Relaxed structures from a DFT study of SiH4 adsorbed on Ru/Si-terminated CsCl-type RuSi(110) precovered with 14.4 F per nm²

They can include metastable forms and reference structures, such as a clean host or a free molecule. Learned potentials proposed many of the starting structures, and made any amorphous part.

A slab (F14H4Ru32Si33), relaxed in rev-vdW-DF2 with the first 32 atoms held:
83
Lattice="10.1525 0 0 -3.3842 9.5719 0 0 0 25" pbc="T T F"
Ru 0.846 1.196 6
Si 3.384 1.196 6
Ru 5.922 1.196 6
Si 8.46 1.196 6
Si 0 3.59 6
Ru 2.538 3.59 6
Si 5.076 3.59 6
Ru 7.614 3.59 6
Ru -0.846 5.982 6
Si 1.692 5.982 6
Ru 4.23 5.982 6
Si 6.768 5.982 6
Si -1.692 8.375 6
Ru 0.846 8.375 6
Si 3.384 8.375 6
Ru 5.922 8.375 6
Si 0 0 8.072
Ru 2.538 0 8.072
Si 5.076 0 8.072
Ru 7.614 0 8.072
Ru -0.846 2.393 8.072
Si 1.692 2.393 8.072
Ru 4.23 2.393 8.072
Si 6.768 2.393 8.072
Si -1.692 4.786 8.072
Ru 0.846 4.786 8.072
Si 3.384 4.786 8.072
Ru 5.922 4.786 8.072
Ru -2.538 7.179 8.072
Si 0 7.179 8.072
Ru 2.538 7.179 8.072
Si 5.076 7.179 8.072
Ru 5.936 1.173 10.028
Ru 2.499 3.592 9.994
Ru 7.631 3.593 10.038
Ru 4.247 5.987 9.956
Ru 5.909 8.456 10.038
Ru 0.84 1.241 10.11
Si 5.022 3.584 10.146
Si 1.773 5.922 10.119
Si 6.709 5.959 10.148
Ru 0.851 8.286 10.073
Si 3.403 1.145 10.152
Si -0.031 3.571 10.161
Ru -0.902 5.995 10.244
Si -1.695 8.416 10.223
Si 3.403 8.393 10.271
Si 8.411 1.134 10.389
Ru 4.072 2.477 11.996
Ru 5.755 4.772 12.03
Ru 7.14 7.33 11.987
Ru -0.689 9.541 12.044
Si 0.37 6.984 12.106
Ru 2.735 7.008 12.145
Si 1.62 2.239 12.237
Ru 0.929 4.64 12.163
Si 8.31 4.807 12.179
Ru 9.229 2.491 12.269
Ru 4.836 9.1 12.524
Si 3.272 4.674 12.84
H 9.407 0.82 12.891
F 6.063 1.563 13.084
Si 4.983 6.807 13.066
F -0.508 7.5 13.398
F 1.848 1.276 13.65
Si 7.322 2.449 13.711
F -1.953 5.529 13.664
H 0.619 5.027 13.815
F 0.977 9.394 13.845
F 6.382 3.779 14.02
Si 2.095 8.187 14.104
Si 0.02 3.517 14.33
F 3.378 4.327 14.428
F -2.661 8.312 14.467
F 5.228 6.334 14.597
Si 6.082 9.083 14.665
F 3.22 9.093 14.825
H 1.161 3.002 15.112
F -0.238 0.937 15.25
F 7.462 1.929 15.208
H -0.938 4.136 15.282
F 1.483 7.34 15.314
F 5.428 8.444 15.961

A slab (F14H4Ru32Si33), relaxed in rev-vdW-DF2 with the first 32 atoms held:
83
Lattice="10.1525 0 0 -3.3842 9.5719 0 0 0 25" pbc="T T F"
Ru 0.846 1.196 6
Si 3.384 1.196 6
Ru 5.922 1.196 6
Si 8.46 1.196 6
Si 0 3.59 6
Ru 2.538 3.59 6
Si 5.076 3.59 6
Ru 7.614 3.59 6
Ru -0.846 5.982 6
Si 1.692 5.982 6
Ru 4.23 5.982 6
Si 6.768 5.982 6
Si -1.692 8.375 6
Ru 0.846 8.375 6
Si 3.384 8.375 6
Ru 5.922 8.375 6
Si 0 0 8.072
Ru 2.538 0 8.072
Si 5.076 0 8.072
Ru 7.614 0 8.072
Ru -0.846 2.393 8.072
Si 1.692 2.393 8.072
Ru 4.23 2.393 8.072
Si 6.768 2.393 8.072
Si -1.692 4.786 8.072
Ru 0.846 4.786 8.072
Si 3.384 4.786 8.072
Ru 5.922 4.786 8.072
Ru -2.538 7.179 8.072
Si 0 7.179 8.072
Ru 2.538 7.179 8.072
Si 5.076 7.179 8.072
Ru 5.947 1.169 10.03
Ru 2.512 3.603 9.955
Ru 7.634 3.589 10.047
Ru 4.268 6.01 9.984
Ru 5.919 8.418 10.041
Ru 0.825 1.242 10.121
Si 3.47 1.227 10.136
Si 1.803 5.94 10.124
Si 6.739 6 10.132
Ru 0.811 8.314 10.065
Si 0.003 3.584 10.168
Si 5.076 3.57 10.194
Ru -0.805 5.914 10.221
Si 3.407 8.413 10.184
Si -1.692 8.517 10.243
Si 8.454 1.172 10.478
Ru 2.827 0.134 12.047
Ru 3.858 2.711 12.045
Ru 5.813 4.818 12.026
Ru 7.57 7.245 11.982
Si 0.393 6.942 12.083
Ru 2.705 7.144 12.112
Ru 1.093 4.633 12.218
Si 8.314 4.812 12.203
Si 1.488 2.146 12.318
Si 5.143 7.159 12.316
Ru 9.229 2.591 12.359
Ru 4.458 9.388 12.376
Si 3.369 4.952 12.966
F 6.068 1.488 13.17
F -0.579 7.507 13.309
F 1.845 1.242 13.736
H -0.406 1.798 13.666
F -1.912 5.521 13.716
Si 7.318 2.401 13.753
H 0.792 5.121 13.842
F 5.578 6.429 13.808
F 0.889 9.405 13.858
F 6.367 3.741 13.988
F -2.874 8.454 13.981
Si 2.056 8.232 14.136
Si 0.086 3.672 14.358
Si 5.818 9.098 14.434
F 3.523 4.817 14.571
H 1.154 2.99 15.121
F 3.014 9.12 15.071
F 1.355 7.265 15.211
F 9.754 0.743 15.337
F 7.471 1.995 15.283
H -0.856 4.268 15.333
F 5.312 8.126 15.589

A slab (F14H4Ru32Si33), relaxed in rev-vdW-DF2 with the first 32 atoms held:
83
Lattice="10.1525 0 0 -3.3842 9.5719 0 0 0 25" pbc="T T F"
Ru 0.846 1.196 6
Si 3.384 1.196 6
Ru 5.922 1.196 6
Si 8.46 1.196 6
Si 0 3.59 6
Ru 2.538 3.59 6
Si 5.076 3.59 6
Ru 7.614 3.59 6
Ru -0.846 5.982 6
Si 1.692 5.982 6
Ru 4.23 5.982 6
Si 6.768 5.982 6
Si -1.692 8.375 6
Ru 0.846 8.375 6
Si 3.384 8.375 6
Ru 5.922 8.375 6
Si 0 0 8.072
Ru 2.538 0 8.072
Si 5.076 0 8.072
Ru 7.614 0 8.072
Ru -0.846 2.393 8.072
Si 1.692 2.393 8.072
Ru 4.23 2.393 8.072
Si 6.768 2.393 8.072
Si -1.692 4.786 8.072
Ru 0.846 4.786 8.072
Si 3.384 4.786 8.072
Ru 5.922 4.786 8.072
Ru -2.538 7.179 8.072
Si 0 7.179 8.072
Ru 2.538 7.179 8.072
Si 5.076 7.179 8.072
Ru 5.941 1.189 10.04
Ru 2.506 3.602 9.965
Ru 7.642 3.602 10.035
Ru 4.253 5.988 9.963
Ru 5.918 8.447 10.03
Ru 0.845 1.241 10.104
Si 3.431 1.154 10.137
Si 1.792 5.935 10.13
Si 6.707 5.954 10.146
Ru 0.852 8.305 10.076
Si -0.005 3.582 10.161
Si 5.036 3.57 10.155
Ru -0.844 5.975 10.249
Si -1.682 8.437 10.23
Si 3.42 8.404 10.247
Si 8.435 1.141 10.398
Ru 3.88 2.589 12
Ru 5.759 4.739 12.041
Ru 7.222 7.294 11.972
Ru 2.742 0.02 12.053
Si 0.399 6.952 12.109
Ru 1.014 4.635 12.181
Si 8.299 4.832 12.182
Ru 2.749 7.077 12.156
Ru 9.254 2.526 12.276
Si 1.49 2.113 12.356
Ru 4.845 9.112 12.512
Si 3.326 4.807 12.933
H 9.305 0.921 13.002
Si 5.036 6.824 12.99
F 6.202 1.474 13.089
F -0.523 7.545 13.34
F 1.804 1.139 13.733
Si 7.361 2.442 13.737
F -1.914 5.52 13.689
H 0.69 5.021 13.834
F 0.98 9.426 13.857
F 6.372 3.737 14.024
Si 2.09 8.214 14.136
Si 0.049 3.535 14.341
F 3.377 4.527 14.531
F 5.339 6.356 14.521
F -2.686 8.259 14.495
Si 6.065 9.039 14.697
F 3.171 9.079 14.95
H 1.181 2.976 15.111
F 7.521 1.946 15.239
F -0.245 0.884 15.296
H -0.896 4.148 15.309
F 1.41 7.322 15.279
F 5.397 8.396 15.984

A slab (F14H4Ru32Si33), relaxed in rev-vdW-DF2 with the first 32 atoms held:
83
Lattice="10.1525 0 0 -3.3842 9.5719 0 0 0 25" pbc="T T F"
Ru 0.846 1.196 6
Si 3.384 1.196 6
Ru 5.922 1.196 6
Si 8.46 1.196 6
Si 0 3.59 6
Ru 2.538 3.59 6
Si 5.076 3.59 6
Ru 7.614 3.59 6
Ru -0.846 5.982 6
Si 1.692 5.982 6
Ru 4.23 5.982 6
Si 6.768 5.982 6
Si -1.692 8.375 6
Ru 0.846 8.375 6
Si 3.384 8.375 6
Ru 5.922 8.375 6
Si 0 0 8.072
Ru 2.538 0 8.072
Si 5.076 0 8.072
Ru 7.614 0 8.072
Ru -0.846 2.393 8.072
Si 1.692 2.393 8.072
Ru 4.23 2.393 8.072
Si 6.768 2.393 8.072
Si -1.692 4.786 8.072
Ru 0.846 4.786 8.072
Si 3.384 4.786 8.072
Ru 5.922 4.786 8.072
Ru -2.538 7.179 8.072
Si 0 7.179 8.072
Ru 2.538 7.179 8.072
Si 5.076 7.179 8.072
Ru 5.952 1.181 10.045
Ru 2.516 3.639 9.983
Ru 7.601 3.581 10.033
Ru -0.829 5.96 10.006
Ru 0.842 8.373 9.994
Ru 5.918 8.401 10.036
Ru 0.876 1.205 10.068
Si -0.004 3.604 10.145
Si 6.81 5.946 10.127
Si 1.709 6.011 10.147
Ru 4.272 6.029 10.051
Si 3.458 1.254 10.198
Si -1.701 8.4 10.174
Si 3.374 8.413 10.195
Si 5.043 3.548 10.276
Si 8.442 1.153 10.376
Ru -2.483 7.146 12.002
Ru -0.612 9.477 11.979
Ru 2.573 7.23 12.109
Ru -0.837 2.592 12.163
Ru 3.806 2.632 12.151
Ru 5.832 4.735 12.151
Ru 0.787 4.843 12.161
Si 5.115 7.144 12.215
Si 1.466 2.005 12.402
Ru 4.524 9.373 12.365
Si 8.248 4.805 12.527
Si 0.106 7.094 12.599
Si 3.129 4.921 12.773
H 9.002 1.057 13.001
F 1.584 0.884 13.684
F 5.351 6.372 13.731
H 0.74 4.918 13.883
F 0.762 9.539 13.883
Si 2.123 8.599 13.99
F 6.53 0.33 14.111
F 8.148 5.331 14.101
Si 5.91 3.484 14.209
F -0.204 7.194 14.21
F 7.182 8.218 14.204
F 4.679 2.395 14.339
Si 0.113 3.39 14.293
F 3.228 4.935 14.397
Si 5.783 9.036 14.41
F 7.214 2.628 14.577
H 1.377 2.894 14.908
F 9.575 0.765 15.255
H -0.771 3.808 15.404
F 5.711 4.404 15.488
F 2.112 8.042 15.474
F 4.95 8.214 15.489

A slab (F14H4Ru32Si33), relaxed in rev-vdW-DF2 with the first 32 atoms held:
83
Lattice="10.1525 0 0 -3.3842 9.5719 0 0 0 25" pbc="T T F"
Ru 0.846 1.196 6
Si 3.384 1.196 6
Ru 5.922 1.196 6
Si 8.46 1.196 6
Si 0 3.59 6
Ru 2.538 3.59 6
Si 5.076 3.59 6
Ru 7.614 3.59 6
Ru -0.846 5.982 6
Si 1.692 5.982 6
Ru 4.23 5.982 6
Si 6.768 5.982 6
Si -1.692 8.375 6
Ru 0.846 8.375 6
Si 3.384 8.375 6
Ru 5.922 8.375 6
Si 0 0 8.072
Ru 2.538 0 8.072
Si 5.076 0 8.072
Ru 7.614 0 8.072
Ru -0.846 2.393 8.072
Si 1.692 2.393 8.072
Ru 4.23 2.393 8.072
Si 6.768 2.393 8.072
Si -1.692 4.786 8.072
Ru 0.846 4.786 8.072
Si 3.384 4.786 8.072
Ru 5.922 4.786 8.072
Ru -2.538 7.179 8.072
Si 0 7.179 8.072
Ru 2.538 7.179 8.072
Si 5.076 7.179 8.072
Ru 0.837 1.194 9.953
Ru 4.206 5.942 10.017
Ru 5.915 8.368 9.955
Si 3.323 1.194 10.108
Ru 5.923 1.163 10.082
Ru 2.511 3.574 10.061
Ru 7.647 3.596 10.123
Ru -0.878 5.965 10.078
Si 6.696 5.984 10.143
Ru 0.918 8.354 10.137
Si 3.439 8.381 10.11
Si 0.027 3.603 10.183
Si 5.108 3.569 10.219
Si 1.673 5.976 10.22
Si -1.681 8.38 10.2
Si 8.459 1.167 10.26
Ru 2.308 0.164 12.055
Ru -0.601 2.268 12.057
Ru 4.259 2.394 12.071
Ru 0.864 4.901 12.112
Ru 5.715 4.921 12.094
Ru 7.435 7.331 12.114
Ru 4.316 9.312 12.104
Si 4.775 0.137 12.161
Si 1.765 2.587 12.23
Si 8.126 5.008 12.181
Ru 3.079 6.806 12.156
Si 6.633 9.544 12.843
Si 5.259 7.138 13.085
F 1.943 8.965 13.523
F -1.376 4.336 13.561
F 0.124 6.82 13.616
F 2.597 2.79 13.696
F 7.196 1.611 13.792
Si 5.758 2.404 13.904
Si -1.333 7.489 13.984
F 6.269 3.926 14.245
Si 2.745 5.783 14.315
F -0.803 9.03 14.307
F 9.973 0.235 14.449
F 1.401 4.844 14.434
F 5.273 7.231 14.704
F 3.856 4.827 14.941
F 5.153 1.9 15.283
F -1.672 6.92 15.427
F 2.469 6.942 15.367
H 6.465 5.078 16.853
H 6.279 7.39 17.598
H 4.366 5.896 17.772
Si 5.851 5.989 17.86
H 6.288 5.581 19.224

A slab (F14H4Ru32Si33), relaxed in rev-vdW-DF2 with the first 32 atoms held:
83
Lattice="10.1525 0 0 -3.3842 9.5719 0 0 0 25" pbc="T T F"
Ru 0.846 1.196 6
Si 3.384 1.196 6
Ru 5.922 1.196 6
Si 8.46 1.196 6
Si 0 3.59 6
Ru 2.538 3.59 6
Si 5.076 3.59 6
Ru 7.614 3.59 6
Ru -0.846 5.982 6
Si 1.692 5.982 6
Ru 4.23 5.982 6
Si 6.768 5.982 6
Si -1.692 8.375 6
Ru 0.846 8.375 6
Si 3.384 8.375 6
Ru 5.922 8.375 6
Si 0 0 8.072
Ru 2.538 0 8.072
Si 5.076 0 8.072
Ru 7.614 0 8.072
Ru -0.846 2.393 8.072
Si 1.692 2.393 8.072
Ru 4.23 2.393 8.072
Si 6.768 2.393 8.072
Si -1.692 4.786 8.072
Ru 0.846 4.786 8.072
Si 3.384 4.786 8.072
Ru 5.922 4.786 8.072
Ru -2.538 7.179 8.072
Si 0 7.179 8.072
Ru 2.538 7.179 8.072
Si 5.076 7.179 8.072
Ru 4.252 5.956 9.913
Ru 0.781 1.224 10.026
Ru 2.549 3.582 9.995
Ru 7.566 3.638 10.038
Ru 5.961 8.36 9.97
Ru 5.878 1.134 10.085
Si -0.001 3.538 10.106
Ru -0.819 5.994 10.055
Si -1.684 8.326 10.138
Si 8.413 1.127 10.22
Si 3.288 1.256 10.194
Si 5.096 3.586 10.211
Si 1.698 5.908 10.193
Si 6.718 5.988 10.163
Si 3.474 8.335 10.2
Ru 1.015 8.249 10.585
Ru 2.312 0.114 12.028
Ru -2.523 7.161 12.025
Ru 4.131 2.45 12.122
Ru 8.942 2.5 12.085
Ru 0.845 4.588 12.054
Ru 5.623 5.059 12.098
Ru 3.064 6.71 12.058
Ru 4.496 9.276 12.12
Si -1.685 4.886 12.323
Si 4.809 0.136 12.49
Si -0.016 0.269 12.555
Si 0.682 6.882 12.648
Si 3.342 4.545 12.965
Si 5.202 7.226 13.312
F -0.762 7.327 13.399
F 2.798 9.443 13.442
Si 2.262 1.961 13.553
F 0.932 2.973 13.744
F 5.664 2.163 13.841
Si 7.223 2.764 13.825
F -1.193 4.962 13.928
F 0.547 9.376 13.885
F 6.585 4.281 14.139
F 1.519 7.005 14.064
F 6.688 7.338 14.105
F -0.087 0.461 14.194
F 3.188 4.565 14.579
F 4.341 7.257 14.682
F 2.53 1.683 15.095
F 7.769 2.297 15.242
H 4.936 2.929 16.551
H 5.549 5.278 16.683
Si 4.883 4.154 17.4
H 3.463 4.504 17.676
H 5.598 3.891 18.68

A slab (F14H4Ru32Si33), relaxed in rev-vdW-DF2 with the first 32 atoms held:
83
Lattice="10.1525 0 0 -3.3842 9.5719 0 0 0 27.5" pbc="T T F"
Ru 0.846 1.196 6
Si 3.384 1.196 6
Ru 5.922 1.196 6
Si 8.46 1.196 6
Si 0 3.59 6
Ru 2.538 3.59 6
Si 5.076 3.59 6
Ru 7.614 3.59 6
Ru -0.846 5.982 6
Si 1.692 5.982 6
Ru 4.23 5.982 6
Si 6.768 5.982 6
Si -1.692 8.375 6
Ru 0.846 8.375 6
Si 3.384 8.375 6
Ru 5.922 8.375 6
Si 0 0 8.072
Ru 2.538 0 8.072
Si 5.076 0 8.072
Ru 7.614 0 8.072
Ru -0.846 2.393 8.072
Si 1.692 2.393 8.072
Ru 4.23 2.393 8.072
Si 6.768 2.393 8.072
Si -1.692 4.786 8.072
Ru 0.846 4.786 8.072
Si 3.384 4.786 8.072
Ru 5.922 4.786 8.072
Ru -2.538 7.179 8.072
Si 0 7.179 8.072
Ru 2.538 7.179 8.072
Si 5.076 7.179 8.072
Ru 5.962 1.195 10.031
Ru 2.528 3.595 9.972
Ru 7.623 3.628 10.018
Ru -0.828 5.997 10.011
Ru 4.237 5.984 9.987
Ru 0.831 8.377 10.013
Ru 5.932 8.386 10.032
Ru 0.865 1.214 10.051
Si 3.358 8.373 10.116
Si 3.469 1.255 10.243
Si -0.003 3.622 10.188
Si 5.1 3.588 10.223
Si 1.733 6.002 10.16
Si 6.797 6.019 10.199
Si -1.712 8.435 10.209
Si 8.488 1.225 10.262
Ru 2.67 0.021 12.048
Ru 9.239 2.477 12.108
Ru 3.903 2.747 12.098
Ru 0.905 4.839 12.06
Ru -2.419 7.156 12.086
Ru 2.621 7.338 12.101
Ru 4.588 9.347 12.139
Ru 5.823 4.823 12.171
Si 1.515 2.345 12.428
Si 0.164 7.185 12.504
Si 8.272 4.756 12.609
Si 3.353 5.128 12.729
Si 5.261 7.105 12.811
F 6.424 0.642 13.725
F 4.061 0.035 13.926
Si 2.151 8.83 13.908
Si 9.226 0.316 14.093
F 1.672 2.285 14.055
F -0.131 7.126 14.122
F -2.785 9.33 14.132
F -1.446 4.86 14.179
F 9.358 1.949 14.307
F 4.556 2.656 14.32
F 2.973 5.029 14.313
Si 5.748 3.818 14.373
F 5.451 7.135 14.431
F 6.985 2.928 14.849
F 2.361 8.41 15.419
F 5.183 9.512 15.484
F 5.386 4.689 15.647
H 1.51 5.672 17.164
H 0.546 7.648 18.2
Si 1.553 6.562 18.361
H 2.913 7.155 18.484
H 1.236 5.77 19.582
